DFT results

Within PBEsol, the As_Si defect in D03 triiron silicide (1 in every 8 substituted) is found to have a substitution energy of 1.11 eV.

Cd substituting for Pb in Pd6ZnPb (P4/mmm) (1 in 4) was studied in SevenNet-l3i5 (machine-learned potential), where its substitution energy equals 0.03 eV.

The Pb_In defect in orthorhombic Ga5In2P7 (No. 44) (1 in every 4 substituted) was studied in r2SCAN (remark: doubtful: it includes the strain energy of another functional's geometry), where its substitution energy equals 1.82 eV.

Within r2SCAN+D3(BJ)-ATM, the F_O defect (site 1 of 4) in monoclinic Zn3MgO4 (No. 8) (doped at 1 in 16, biaxially strained by -2.4% in the (11-20) plane) (remark: doubtful: it includes the strain energy of another functional's geometry) is found to have a substitution energy of 0.61 eV.